Calculated properties

With r2SCAN + T-matrix and Boltzmann transport, we obtain for a palladium-for-silicon substitution in 3C-carborundum (defect charge +2, carrier-phonon scattering not included) (remark: this method missed its lab check on dopants that give free carriers; the defect's scattering is probably a little low; may not be converged in the phonon mesh; rough, as it's largely extrapolated to long waves) a κph (T = 300 K, n_def = 1 × 10²¹ cm⁻³) of 70.5 W/m·K.